At the vdW-DF-cx level, Ag2AuTlTiS4 (space group P-42m) (remark: doubtful: the cell and its end members may not have kept one structure) shows a mixing enthalpy with respect to P-43m Ag3TlTiS4 and P-43m Au3TlTiS4 of 0.280 meV/atom.